{"formula": "Sr2AgCuS4", "sg": "C2/m", "xc": "HSE12", "calculated band gap [eV]": 1.13}
{"formula": "CaWO4", "sg": "I41/a", "case": "+1% uniaxial strain along [001]", "xc": "PBEsol", "calculated band gap [eV]": 4.10}
{"formula": "chalcopyrite ZnSnN2", "sg": "I-42d", "case": "+1% biaxial strain in the (001) plane, other dimensions held", "xc": "BLYP", "calculated band gap [eV]": 0.16}
{"formula": "BaPd2Au4", "sg": "I4/mmm", "xc": "HSE06", "calculated band gap [eV]": 0.00}
{"formula": "AlRhF6", "sg": "R-3", "xc": "HSE06", "calculated band gap [eV]": 4.38}
{"formula": "ordered InSe0.75S0.25", "sg": "R3m", "case": "+2% biaxial strain in the (0001) plane, other dimensions held", "xc": "optB86b-vdW", "calculated band gap [eV]": 0.23}
{"formula": "Cs2ThBr5I", "sg": "I4mm", "case": "+0.8% uniaxial strain along [100]", "xc": "r2SCAN", "calculated band gap [eV]": 4.02}
{"formula": "CuGaC4N4", "sg": "P-43m", "xc": "LDA", "calculated band gap [eV]": 3.23}
{"formula": "NaSbOCl4", "sg": "C2/m", "xc": "r²SCAN+D3(BJ)", "calculated band gap [eV]": 2.01}
{"formula": "CaSeO4", "sg": "I41/a", "xc": "LDA", "calculated band gap [eV]": 3.62}
{"formula": "Mg2ZnN2", "sg": "I4/mmm", "case": "at 16 GPa", "xc": "HSE06", "calculated band gap [eV]": 1.00}
{"formula": "ordered Ga0.5Al0.5Sb", "sg": "Pmm2", "xc": "DD-r²SCANH", "calculated band gap [eV]": 1.27}
{"formula": "ordered CdSnS1.5Se0.5", "sg": "Cm", "xc": "HSE06", "calculated band gap [eV]": 1.54}
{"formula": "Zr3CN2", "sg": "P-3m1", "case": "on the lattice of Ti3CN2", "xc": "HSE06", "calculated band gap [eV]": 0.00}
{"formula": "hexagonal YSi2", "case": "+2.4% uniaxial strain along [1-100]", "xc": "r2SCAN", "calculated band gap [eV]": 0.00, "measured": "unstrained YSi2 (phase not stated): band gap 0 eV (metallic, no gap)"}
{"formula": "NaCl-type ZnS", "xc": "LAK", "calculated band gap [eV]": 0.50, "measured": "ZnS (zinc blende, F-43m): band gap 3.68 eV (direct, bulk)"}